Relaxed structures from a DFT study of Bi on Ga's site in Ga3AlP4 (P-43m)

They can include metastable forms and reference structures, such as a clean host or a free molecule. Learned potentials proposed many of the starting structures, and made any amorphous part.

A periodic cell (Al6BiGa17P24, charge +2), relaxed in r2SCAN:
48
Lattice="-5.4595 -5.4595 5.4595 -5.4595 5.4595 5.4595 -5.4595 0 -10.9189" pbc="T T T"
P -6.96 1.24 -6.694
Ga -8.131 -2.679 -5.509
Al -5.405 -0.041 -5.413
Ga -8.243 2.781 -5.409
P -9.412 -4.221 -4.225
P -6.808 -1.378 -4.077
P -9.566 1.361 -4.078
Ga -8.122 0.055 -2.763
Bi -10.917 -2.74 -2.732
Ga -2.727 -0.015 -2.729
Ga -10.916 2.745 -2.73
Ga -5.445 2.722 -2.722
P -4.089 -1.358 -1.362
P -12.267 1.361 -1.38
P -6.81 1.382 -1.351
P -9.547 4.083 -1.365
P -9.418 -1.251 -1.245
Al -5.458 -0.009 -0.008
Ga -8.18 2.733 0.009
Ga -8.123 -2.778 0.057
Al -10.943 0.049 0.052
P -9.544 -4.093 1.379
P -12.265 -1.378 1.369
P -6.811 -1.351 1.377
P -9.536 1.376 1.376
P -4.116 1.366 1.364
P -6.825 4.1 1.363
Ga -5.47 -2.736 2.721
Ga -8.187 -0.003 2.73
Ga -2.785 -0.045 2.677
Ga -10.89 2.728 2.745
Ga -5.484 2.727 2.714
Ga -13.587 -0.045 2.786
P -6.828 -4.092 4.081
P -9.563 -1.352 4.082
P -4.11 -1.378 4.092
P -12.258 1.368 4.096
P -6.84 1.376 4.085
P -4.107 4.081 4.077
Ga -8.253 -2.779 5.402
Al -5.432 0.05 5.407
Al -5.509 5.418 5.413
Al -10.916 -0.008 5.468
Ga -8.196 2.734 5.451
P -6.958 -1.249 6.702
P -9.566 1.382 6.811
P -6.827 4.084 6.825
Ga -8.251 0.056 8.224

A periodic cell (Al6BiGa17P24), relaxed in r2SCAN with forces of up to 0.10 eV/Å left:
48
Lattice="-5.4595 -5.4595 5.4595 -5.4595 5.4595 5.4595 -5.4595 0 -10.9189" pbc="T T T"
P -7.024 1.135 -6.622
Ga -8.14 -2.724 -5.489
Al -5.451 -0.063 -5.4
Ga -8.239 2.733 -5.428
P -9.361 -4.312 -4.287
P -9.576 1.367 -4.069
P -4.082 1.353 -4.097
P -6.818 -1.399 -4.044
Bi -10.919 -2.738 -2.721
Ga -5.452 -2.734 -2.678
Ga -2.729 -0.015 -2.731
Ga -8.127 0.061 -2.732
Ga -10.919 2.737 -2.729
P -6.83 -4.1 -1.35
P -12.26 1.366 -1.387
P -6.774 1.404 -1.368
P -9.55 4.091 -1.364
P -4.091 -1.358 -1.347
P -9.35 -1.157 -1.16
Al -5.454 0.004 0.003
Ga -8.182 2.727 -0.008
Ga -8.134 -2.728 0.061
Al -10.911 0.062 0.051
P -12.249 -1.398 1.339
P -6.825 4.1 1.348
P -6.794 -1.346 1.406
P -9.549 1.411 1.396
P -4.086 1.362 1.351
Ga -10.89 -2.726 2.701
Ga -13.585 -0.064 2.738
Ga -2.794 -0.065 2.719
Ga -8.185 0.02 2.728
Ga -5.461 2.729 2.681
Ga -5.48 -2.733 2.754
P -4.094 4.065 4.047
P -6.832 -4.108 4.093
P -4.128 -1.401 4.116
P -9.576 -1.343 4.054
P -6.823 1.409 4.063
Ga -8.239 -2.732 5.396
Al -5.461 0.059 5.41
Al -5.465 5.4 5.404
Al -10.922 0.002 5.457
Ga -8.19 2.728 5.463
P -7.016 -1.169 6.622
P -9.593 1.4 6.823
P -6.827 4.091 6.824
Ga -8.242 0.057 8.187

A periodic cell (Al6BiGa17P24, charge +1, atomic moments summing to 0.5 μB), relaxed in r2SCAN with forces of up to 0.12 eV/Å left:
48
Lattice="-5.4595 -5.4595 5.4595 -5.4595 5.4595 5.4595 -5.4595 0 -10.9189" pbc="T T T"
P -6.977 1.197 -6.668
Ga -8.123 -2.697 -5.502
Al -5.417 -0.046 -5.411
Ga -8.231 2.762 -5.425
P -9.378 -4.263 -4.262
P -6.803 -1.382 -4.065
P -9.561 1.368 -4.08
P -12.276 4.09 -4.097
Ga -8.115 0.065 -2.755
Bi -10.897 -2.733 -2.725
Ga -2.72 -0.013 -2.735
Ga -10.907 2.745 -2.733
P -4.079 -1.352 -1.354
P -12.255 1.367 -1.389
P -6.786 1.401 -1.363
P -9.54 4.093 -1.371
P -9.376 -1.196 -1.204
Al -5.452 0.003 -0.007
Ga -8.176 2.737 -0.002
Ga -8.119 -2.75 0.055
Al -10.923 0.06 0.051
P -6.816 4.106 1.35
P -9.533 -4.094 1.368
P -12.249 -1.385 1.354
P -6.794 -1.345 1.389
P -9.537 1.399 1.383
P -4.093 1.366 1.352
Ga -10.884 -2.725 2.719
Ga -5.466 -2.73 2.737
Ga -8.176 0.016 2.725
Ga -2.779 -0.05 2.692
Ga -5.462 2.732 2.691
Ga -13.577 -0.049 2.757
Ga -10.891 2.736 2.764
P -6.824 -4.098 4.084
P -4.107 -1.385 4.102
P -9.555 -1.341 4.067
P -12.264 1.368 4.099
P -6.819 1.397 4.072
P -4.094 4.076 4.061
Ga -8.233 -2.751 5.4
Al -5.437 0.055 5.407
Al -5.482 5.414 5.405
Al -10.907 0.002 5.459
Ga -8.182 2.735 5.456
P -6.971 -1.211 6.668
P -9.569 1.395 6.816
Ga -8.239 0.058 8.205

A periodic cell (Al12BiGa35P48, charge +2), relaxed in r2SCAN:
96
Lattice="5.4595 10.9189 5.4595 5.4595 5.4595 -10.9189 -5.4595 10.9189 -5.4595" pbc="T T T"
P 1.363 15.006 -12.288
Ga 2.738 13.656 -10.91
Al 0.047 16.33 -10.863
Ga 2.798 19.057 -10.853
P 3.942 9.692 -9.698
P 1.339 12.306 -9.575
P 6.82 12.298 -9.55
P 4.094 15.024 -9.554
P -1.383 15.014 -9.549
P 1.364 17.749 -9.537
P 4.107 20.493 -9.539
Bi 5.458 8.206 -8.192
Ga 2.668 10.991 -8.151
Ga 0.001 13.661 -8.187
Ga 5.461 13.669 -8.187
Ga 2.738 16.376 -8.176
Ga -0.002 19.109 -8.167
Ga 5.458 19.096 -8.191
Ga 2.725 21.84 -8.176
Ga 5.457 24.554 -8.19
P 1.355 9.558 -6.831
P -1.348 12.276 -6.84
P 4.102 12.296 -6.826
P 1.366 15.015 -6.826
P 6.825 15.025 -6.825
P 4.093 17.75 -6.821
P 1.364 20.476 -6.823
P 6.809 20.489 -6.842
P 4.091 23.209 -6.822
P 3.967 6.703 -6.697
P 6.973 9.687 -6.685
Al 0.005 10.927 -5.452
Ga -2.667 13.695 -5.516
Ga 2.728 13.656 -5.454
Ga 8.182 13.654 -5.468
Al 0.014 16.384 -5.461
Al 5.443 16.37 -5.466
Ga 2.725 19.109 -5.459
Ga 8.123 19.057 -5.524
Al 5.443 21.835 -5.462
Ga 2.67 8.235 -5.398
Al 5.425 10.976 -5.399
P -3.963 12.162 -4.22
P 1.345 6.814 -4.082
P -1.359 9.547 -4.109
P 4.097 9.555 -4.082
P 1.369 12.284 -4.099
P 6.834 12.306 -4.078
P -1.352 15.019 -4.09
P 4.091 15.016 -4.093
P 9.552 15.008 -4.092
P 1.368 17.744 -4.098
P 6.801 17.746 -4.098
P 4.09 20.476 -4.099
Ga 8.127 16.327 -2.773
Ga -2.662 16.45 -2.765
Ga 2.733 5.471 -2.721
Ga 0.002 8.195 -2.724
Ga -2.667 10.867 -2.679
Ga 2.726 10.927 -2.72
Ga 5.441 13.649 -2.722
Ga 0.022 13.651 -2.73
Ga 2.73 16.38 -2.731
Ga 0.013 19.115 -2.745
Ga 5.439 19.111 -2.73
Ga 2.729 21.842 -2.742
P 1.358 4.096 -1.372
P -1.382 6.843 -1.382
P 4.095 6.822 -1.355
P 1.367 9.554 -1.367
P -1.339 12.285 -1.361
P 4.094 12.28 -1.36
P 1.37 15.016 -1.368
P 6.81 15.006 -1.356
P 4.096 17.743 -1.366
P 1.378 20.474 -1.376
P -1.335 17.769 -1.35
Al 0.035 5.521 -0.055
Ga 2.737 8.197 -0.002
Al 0.019 10.912 0.011
Al 5.458 10.916 0
Ga 2.731 13.649 -0.004
Ga 8.183 13.641 0
Al 0.017 16.376 -0.002
Al 5.446 16.376 -0.001
Ga 2.728 19.101 -0.007
P 4.095 9.556 1.365
P 1.368 12.292 1.362
P 6.819 12.284 1.361
P 4.088 15.016 1.363
P 1.364 17.751 1.36
Ga 2.725 10.915 2.717
Ga 5.459 13.651 2.712
Ga 2.728 16.381 2.716
P 4.096 12.288 4.079
Al 5.417 10.869 5.406

A periodic cell (Al12BiGa35P48), relaxed in r2SCAN:
96
Lattice="5.4595 10.9189 5.4595 5.4595 5.4595 -10.9189 -5.4595 10.9189 -5.4595" pbc="T T T"
Ga 2.727 10.92 -13.646
Ga -0.001 13.648 -13.649
P 1.365 15.02 -12.286
Ga 2.728 13.646 -10.919
Al -0.01 16.318 -10.864
Ga 2.775 19.106 -10.876
P 3.923 9.736 -9.723
P 1.342 12.306 -9.569
P 4.095 15.009 -9.555
P 1.361 17.739 -9.562
P 6.819 17.736 -9.556
P -1.377 14.981 -9.512
P 4.12 20.476 -9.528
Bi 5.472 8.154 -8.172
Ga -2.719 10.921 -8.192
Ga 2.678 10.966 -8.18
Ga 0.009 13.644 -8.188
Ga 5.462 13.644 -8.186
Ga 2.731 16.375 -8.191
Ga 0.005 19.104 -8.186
Ga 5.458 19.094 -8.189
Ga 2.731 21.843 -8.186
P -1.318 12.268 -6.851
P 6.797 20.469 -6.852
P 1.36 9.549 -6.824
P 4.097 12.278 -6.819
P 1.37 15.008 -6.83
P 6.827 15.012 -6.824
P 4.097 17.733 -6.824
P 1.369 20.474 -6.824
P 4.094 23.208 -6.819
P 3.874 6.623 -6.607
P 7.014 9.767 -6.641
Ga 2.724 2.727 -5.452
Ga -2.725 8.188 -5.463
Al 0.005 10.91 -5.455
Ga -2.662 13.649 -5.522
Ga 2.731 13.646 -5.46
Ga 8.194 13.646 -5.457
Al 0.005 16.366 -5.473
Al 5.456 16.367 -5.456
Ga 2.735 19.102 -5.464
Ga 8.146 19.102 -5.501
Al 5.458 21.834 -5.465
Al -0.006 5.457 -5.446
Ga 2.662 8.19 -5.392
Al 5.458 10.965 -5.4
P -3.887 12.086 -4.317
P 1.329 6.812 -4.052
P -1.324 9.52 -4.101
P 4.088 9.551 -4.088
P 1.364 12.282 -4.098
P 6.819 12.32 -4.058
P -1.357 15.012 -4.1
P 4.091 15.007 -4.092
P 9.551 15.021 -4.093
P 1.371 17.723 -4.12
P 6.818 17.739 -4.097
P 4.096 20.473 -4.102
Ga 0.029 19.101 -2.764
Ga 2.729 5.455 -2.724
Ga -0.001 8.183 -2.715
Ga -2.673 10.864 -2.736
Ga 2.718 10.911 -2.724
Ga 0.006 13.643 -2.726
Ga 5.426 13.638 -2.7
Ga 8.123 16.319 -2.724
Ga -2.662 16.436 -2.736
Ga 2.733 16.376 -2.733
Ga 5.451 19.101 -2.731
P 1.367 4.087 -1.367
P -1.372 6.844 -1.375
P 4.098 6.821 -1.365
P 1.363 9.547 -1.36
P -1.363 12.278 -1.365
P 4.076 12.263 -1.353
P 1.368 15.015 -1.366
P 4.096 17.735 -1.361
P -1.317 17.778 -1.363
P 1.381 20.443 -1.411
P 6.777 14.982 -1.348
Al 0.006 21.776 -0.06
Al 0.007 5.496 -0.043
Ga 2.734 8.186 0.001
Al 0.002 10.91 0.001
Al 5.46 10.912 0.001
Ga 2.723 13.642 0.004
Al 0.008 16.376 0.003
P 1.368 6.822 1.362
P 4.097 9.551 1.361
P 6.823 12.277 1.365
P 4.084 15.012 1.367
P 1.367 17.748 1.362
Ga 2.733 10.915 2.727
Ga 5.457 13.643 2.725
P 4.097 12.279 4.097

A periodic cell (Al12BiGa35P48, charge +1, atomic moments summing to 0.5 μB), relaxed in r2SCAN:
96
Lattice="5.4595 10.9189 5.4595 5.4595 5.4595 -10.9189 -5.4595 10.9189 -5.4595" pbc="T T T"
P 1.366 15.016 -12.287
Ga 2.734 13.651 -10.914
Al 0.019 16.326 -10.862
Ga 2.783 19.088 -10.866
P 3.93 9.722 -9.715
P 1.34 12.307 -9.573
P 4.095 15.018 -9.555
P 1.363 17.747 -9.55
P 6.821 17.746 -9.555
P -1.381 14.998 -9.532
P 4.113 20.486 -9.535
Bi 5.464 8.183 -8.185
Ga -2.724 10.924 -8.2
Ga 2.674 10.981 -8.167
Ga 0.003 13.652 -8.193
Ga 5.459 13.655 -8.189
Ga 2.734 16.376 -8.183
Ga 5.458 19.101 -8.19
Ga 2.727 21.841 -8.18
Ga 5.458 24.564 -8.19
P 1.362 9.557 -6.827
P -1.333 12.275 -6.85
P 4.095 12.292 -6.821
P 1.364 15.012 -6.831
P 6.821 15.019 -6.826
P 4.096 17.745 -6.825
P 1.362 20.474 -6.826
P 6.802 20.481 -6.846
P 4.092 23.21 -6.823
P 6.992 9.733 -6.661
P 3.917 6.66 -6.647
Al 0.004 10.921 -5.456
Ga -2.664 13.672 -5.523
Ga 2.727 13.657 -5.454
Ga 8.185 13.651 -5.465
Al 0.009 16.377 -5.468
Al 5.448 16.371 -5.462
Ga 2.73 19.108 -5.463
Ga 8.136 19.085 -5.512
Al 5.448 21.835 -5.464
Ga 2.664 8.211 -5.394
Al 5.439 10.975 -5.401
P -3.922 12.12 -4.276
P 1.333 6.815 -4.067
P -1.341 9.534 -4.107
P 4.088 9.557 -4.089
P 1.364 12.286 -4.098
P 6.826 12.314 -4.068
P -1.36 15.019 -4.097
P 4.092 15.014 -4.089
P 9.549 15.017 -4.093
P 1.368 17.738 -4.109
P 6.811 17.744 -4.099
P 4.094 20.472 -4.1
Ga -2.666 16.447 -2.751
Ga 0.022 19.111 -2.752
Ga 2.73 5.465 -2.726
Ga -0.003 8.189 -2.721
Ga 5.456 8.191 -2.723
Ga -2.67 10.868 -2.711
Ga 2.722 10.925 -2.722
Ga 0.006 13.649 -2.731
Ga 5.437 13.647 -2.711
Ga 8.123 16.326 -2.747
Ga 2.728 16.381 -2.731
Ga 5.451 19.109 -2.729
P 1.364 4.096 -1.367
P -1.378 6.844 -1.379
P 4.096 6.823 -1.363
P 1.362 9.554 -1.368
P -1.355 12.284 -1.362
P 4.086 12.277 -1.356
P 1.365 15.014 -1.37
P 4.097 17.741 -1.367
P -1.326 17.775 -1.358
P 1.382 20.461 -1.394
P 6.793 14.997 -1.349
Al -0.019 21.782 -0.06
Al 0.021 5.513 -0.048
Ga 2.736 8.197 -0.005
Al 0.009 10.914 0.005
Al 5.458 10.915 -0.001
Ga 2.725 13.648 0
Ga 8.182 13.643 0.004
Al 0.013 16.377 -0.001
Al 5.445 16.377 0.007
Ga 2.732 19.103 -0.007
P 1.367 6.835 1.363
P 4.098 9.555 1.363
P 6.817 12.283 1.364
P 4.086 15.013 1.367
P 1.365 17.752 1.361
Ga 2.727 10.914 2.721
Ga 5.458 13.65 2.724
Ga 2.726 16.38 2.724
P 4.094 12.284 4.088

A periodic cell (Al6BiGa17P24, charge +2), relaxed in HSE06 with forces of up to 0.13 eV/Å left:
48
Lattice="-5.4595 -5.4595 5.4595 -5.4595 5.4595 5.4595 -5.4595 0 -10.9189" pbc="T T T"
P -6.94 1.256 -6.715
Ga -8.135 -2.683 -5.504
Al -5.411 -0.041 -5.413
Ga -8.24 2.777 -5.415
P -9.432 -4.206 -4.204
P -6.811 -1.377 -4.077
P -9.565 1.36 -4.083
P -4.088 1.362 -4.085
P -12.282 4.087 -4.094
Ga -8.127 0.054 -2.762
Bi -10.917 -2.732 -2.731
Ga -2.727 -0.017 -2.73
Ga -10.916 2.741 -2.73
P -4.09 -1.359 -1.358
P -12.268 1.361 -1.376
P -6.805 1.379 -1.356
P -9.552 4.088 -1.364
P -9.435 -1.262 -1.256
Al -5.458 -0.007 -0.006
Ga -8.18 2.731 0.004
Ga -8.127 -2.776 0.057
Al -10.94 0.051 0.052
P -12.264 -1.377 1.362
P -6.811 -1.352 1.376
P -9.539 1.378 1.376
P -4.109 1.365 1.362
P -6.825 4.099 1.359
Ga -10.902 -2.735 2.734
Ga -5.471 -2.734 2.725
Ga -8.187 -0.002 2.73
Ga -2.784 -0.047 2.679
Ga -10.894 2.728 2.748
Ga -5.48 2.727 2.709
Ga -13.589 -0.048 2.782
P -6.826 -4.097 4.086
P -9.564 -1.352 4.085
P -4.11 -1.376 4.099
P -12.264 1.365 4.098
P -6.835 1.378 4.084
P -4.105 4.082 4.078
Ga -8.247 -2.776 5.401
Al -5.436 0.051 5.409
Al -5.504 5.418 5.414
Al -10.917 -0.007 5.468
Ga -8.194 2.731 5.455
P -6.941 -1.262 6.717
P -9.568 1.38 6.816
Ga -8.248 0.054 8.222

A periodic cell (Al6BiGa17P24, charge +1, net moment 1 μB), relaxed in HSE06:
48
Lattice="-5.4595 -5.4595 5.4595 -5.4595 5.4595 5.4595 -5.4595 0 -10.9189" pbc="T T T"
P -6.966 1.207 -6.675
Ga -8.126 -2.702 -5.5
Al -5.422 -0.044 -5.411
Ga -8.231 2.758 -5.426
P -9.39 -4.254 -4.251
P -6.805 -1.382 -4.066
P -9.561 1.366 -4.079
P -12.274 4.096 -4.096
Bi -10.906 -2.733 -2.733
Ga -2.717 -0.013 -2.733
Ga -8.119 0.061 -2.749
Ga -10.906 2.745 -2.733
P -4.083 -1.353 -1.355
P -12.252 1.368 -1.387
P -6.783 1.397 -1.363
P -9.542 4.098 -1.368
P -9.387 -1.207 -1.211
Al -5.449 0.003 -0.005
Al -10.918 0.06 0.049
Ga -8.175 2.736 -0.004
Ga -8.119 -2.747 0.054
P -12.246 -1.387 1.348
P -6.814 4.105 1.349
P -9.531 -4.099 1.364
P -6.794 -1.344 1.388
P -9.537 1.399 1.384
P -4.089 1.365 1.353
Ga -10.885 -2.729 2.716
Ga -5.466 -2.729 2.737
Ga -8.178 0.015 2.727
Ga -2.777 -0.049 2.698
Ga -5.46 2.733 2.692
Ga -13.579 -0.05 2.752
Ga -10.896 2.733 2.763
P -6.822 -4.097 4.088
P -4.108 -1.385 4.105
P -9.56 -1.344 4.067
P -12.267 1.363 4.1
P -6.817 1.397 4.071
P -4.091 4.079 4.06
Ga -8.233 -2.748 5.401
Al -5.438 0.058 5.407
Al -5.477 5.415 5.405
Al -10.907 0.003 5.46
Ga -8.18 2.737 5.455
P -6.964 -1.212 6.671
P -9.569 1.397 6.816
Ga -8.235 0.06 8.202

A periodic cell (Al6BiGa17P24), relaxed in HSE06:
48
Lattice="-5.4595 -5.4595 5.4595 -5.4595 5.4595 5.4595 -5.4595 0 -10.9189" pbc="T T T"
P -7.006 1.148 -6.636
Ga -8.139 -2.728 -5.487
Al -5.448 -0.058 -5.402
Ga -8.237 2.73 -5.431
P -9.377 -4.299 -4.276
P -6.816 -1.395 -4.05
P -9.575 1.364 -4.072
P -4.079 1.353 -4.096
P -12.282 4.094 -4.094
Bi -10.919 -2.735 -2.723
Ga -5.454 -2.731 -2.68
Ga -2.728 -0.017 -2.731
Ga -8.129 0.057 -2.732
Ga -10.917 2.737 -2.729
P -12.258 1.363 -1.387
P -6.781 1.404 -1.365
P -9.551 4.094 -1.366
P -4.092 -1.357 -1.345
P -9.364 -1.168 -1.171
Al -5.458 0.004 0.001
Ga -8.187 2.732 -0.007
Ga -8.135 -2.729 0.055
Al -10.914 0.056 0.051
P -12.25 -1.401 1.342
P -6.823 4.101 1.346
P -6.797 -1.345 1.402
P -9.553 1.408 1.395
P -4.088 1.357 1.35
Ga -10.89 -2.729 2.705
Ga -13.588 -0.06 2.736
Ga -2.79 -0.064 2.721
Ga -8.185 0.021 2.729
Ga -5.46 2.73 2.681
Ga -5.482 -2.733 2.752
P -6.836 -4.107 4.094
P -4.126 -1.403 4.117
P -9.574 -1.344 4.056
P -12.286 1.356 4.109
P -6.82 1.408 4.065
P -4.097 4.066 4.052
Ga -8.238 -2.73 5.403
Al -5.46 0.055 5.41
Al -5.468 5.404 5.405
Al -10.917 0.002 5.459
Ga -8.186 2.732 5.464
P -7.005 -1.175 6.635
P -9.59 1.402 6.822
Ga -8.243 0.056 8.19

A periodic cell (Al6BiGa17P24, charge +2), relaxed in DD-RSH-CAM with forces of up to 0.18 eV/Å left:
48
Lattice="-5.4595 -5.4595 5.4595 -5.4595 5.4595 5.4595 -5.4595 0 -10.9189" pbc="T T T"
P -6.935 1.257 -6.715
Ga -8.136 -2.682 -5.504
Al -5.411 -0.038 -5.415
Ga -8.239 2.778 -5.416
P -9.437 -4.204 -4.204
P -6.806 -1.374 -4.081
P -9.568 1.356 -4.086
P -4.092 1.361 -4.088
P -12.278 4.09 -4.096
Ga -8.128 0.051 -2.762
Bi -10.916 -2.733 -2.731
Ga -2.727 -0.015 -2.73
Ga -10.916 2.741 -2.73
P -4.092 -1.356 -1.356
P -12.266 1.357 -1.373
P -6.805 1.376 -1.353
P -9.556 4.091 -1.362
P -9.441 -1.264 -1.258
Al -10.941 0.048 0.049
Al -5.458 -0.007 -0.007
Ga -8.181 2.732 0.004
Ga -8.128 -2.777 0.055
P -12.262 -1.374 1.36
P -6.81 -1.35 1.371
P -9.542 1.373 1.371
P -4.113 1.363 1.36
P -6.823 4.103 1.356
Ga -10.903 -2.735 2.736
Ga -5.471 -2.734 2.723
Ga -8.187 -0.002 2.73
Ga -2.783 -0.045 2.678
Ga -10.892 2.728 2.747
Ga -5.482 2.728 2.711
Ga -13.59 -0.046 2.783
P -6.822 -4.099 4.088
P -4.112 -1.373 4.1
P -9.565 -1.349 4.09
P -12.259 1.363 4.1
P -6.832 1.374 4.089
P -4.11 4.086 4.082
Ga -8.246 -2.777 5.403
Al -5.435 0.048 5.412
Al -5.504 5.421 5.417
Al -10.917 -0.007 5.468
Ga -8.194 2.732 5.455
P -6.934 -1.264 6.719
P -9.569 1.376 6.813
Ga -8.247 0.052 8.223

A periodic cell (Al6BiGa17P24, charge +1, net moment 1 μB), relaxed in DD-RSH-CAM with forces of up to 0.13 eV/Å left:
48
Lattice="-5.4595 -5.4595 5.4595 -5.4595 5.4595 5.4595 -5.4595 0 -10.9189" pbc="T T T"
P -6.958 1.208 -6.676
Ga -8.128 -2.7 -5.499
Al -5.422 -0.043 -5.412
Ga -8.229 2.76 -5.428
P -9.398 -4.253 -4.251
P -6.801 -1.38 -4.069
P -9.563 1.364 -4.083
P -12.27 4.099 -4.098
Ga -8.12 0.059 -2.75
Bi -10.905 -2.733 -2.733
Ga -2.717 -0.013 -2.733
Ga -10.906 2.744 -2.733
P -4.085 -1.35 -1.351
P -12.25 1.365 -1.383
P -6.782 1.393 -1.361
P -9.545 4.101 -1.366
P -9.395 -1.208 -1.213
Al -5.449 0.003 -0.006
Al -10.919 0.059 0.048
Ga -8.176 2.736 -0.005
Ga -8.122 -2.748 0.052
P -12.244 -1.383 1.347
P -6.813 4.108 1.345
P -9.535 -4.101 1.362
P -6.793 -1.341 1.384
P -9.541 1.395 1.381
P -4.093 1.363 1.351
Ga -10.885 -2.728 2.717
Ga -5.466 -2.728 2.736
Ga -8.178 0.015 2.727
Ga -2.776 -0.047 2.697
Ga -5.461 2.733 2.692
Ga -13.58 -0.049 2.753
Ga -10.894 2.733 2.763
P -6.818 -4.099 4.09
P -4.11 -1.381 4.107
P -9.561 -1.341 4.072
P -12.264 1.361 4.103
P -6.814 1.393 4.075
P -4.095 4.081 4.063
Ga -8.23 -2.748 5.403
Al -5.437 0.056 5.409
Al -5.478 5.416 5.406
Al -10.907 0.003 5.46
Ga -8.18 2.737 5.456
P -6.956 -1.214 6.674
P -9.57 1.393 6.813
Ga -8.234 0.058 8.204

A periodic cell (Al6BiGa17P24), relaxed in DD-RSH-CAM:
48
Lattice="-5.4595 -5.4595 5.4595 -5.4595 5.4595 5.4595 -5.4595 0 -10.9189" pbc="T T T"
P -7.001 1.146 -6.634
Ga -8.14 -2.726 -5.487
Al -5.446 -0.058 -5.402
Ga -8.236 2.732 -5.432
P -9.383 -4.302 -4.278
P -6.813 -1.392 -4.053
P -4.082 1.349 -4.099
P -9.578 1.361 -4.077
P -12.279 4.097 -4.097
Bi -10.919 -2.736 -2.722
Ga -5.454 -2.731 -2.678
Ga -2.728 -0.019 -2.731
Ga -8.131 0.057 -2.734
Ga -10.918 2.737 -2.729
P -12.255 1.361 -1.382
P -6.779 1.4 -1.361
P -9.555 4.097 -1.363
P -4.095 -1.355 -1.341
P -9.371 -1.166 -1.17
Al -5.458 0.004 0
Ga -8.188 2.731 -0.008
Ga -8.137 -2.73 0.054
Al -10.916 0.057 0.052
P -12.248 -1.398 1.339
P -4.091 1.354 1.347
P -6.82 4.103 1.342
P -6.795 -1.342 1.398
P -9.556 1.405 1.392
Ga -10.89 -2.729 2.706
Ga -13.589 -0.06 2.737
Ga -2.789 -0.063 2.719
Ga -8.185 0.021 2.729
Ga -5.459 2.73 2.68
Ga -5.482 -2.733 2.751
P -6.833 -4.111 4.097
P -4.129 -1.399 4.119
P -9.576 -1.34 4.06
P -12.284 1.353 4.113
P -6.816 1.405 4.068
P -4.1 4.069 4.055
Ga -8.236 -2.731 5.404
Al -5.458 0.055 5.41
Al -5.469 5.405 5.405
Al -10.917 0.002 5.459
Ga -8.186 2.731 5.464
P -6.998 -1.173 6.635
P -9.592 1.398 6.818
Ga -8.242 0.055 8.192
